Computed values

interstitial H near the SiO2/Si0.5Ge0.5(001) interface, with the Si0.5Ge0.5 strained to Si, host a-SiO2, depth from interface 1: 5.4 Å, bonded neighbors: 1 O at q = +1, 1 Si at q = -1
functional: HSE06
remark: one site in one model; one charge is only metastable; its depth differs with its charge; this method missed its lab check
+1/0 trap level above the Si0.5Ge0.5 valence band edge: 0.96 eV
distance below the Si0.5Ge0.5 CBM of the Fermi level at which charge states +1 and 0 have equal formation energy: -0.23 eV
ε(+1/0) − E_VBM, a-SiO2: 5.28 eV
depth of the (+1/0) defect level below the conduction band edge of amorphous SiO2: 2.19 eV
0/-1 trap level above the Si0.5Ge0.5 valence band edge: -0.09 eV
distance below the Si0.5Ge0.5 CBM of the Fermi level at which charge states 0 and -1 have equal formation energy: 0.83 eV

missing silicon atom near the interface of pseudomorphic Si0.5Ge0.5 on Si(001), 3.4 Å from interface 1 on the Si side
functional: HISS
remark: one site in one model; the defect moves or rebonds away from this site; the same calculation in HSE06 missed its lab check
0/-1 trap level above the Si0.5Ge0.5 valence band edge: 0.37 eV
-1/-2 trap level above the Si0.5Ge0.5 valence band edge: 0.63 eV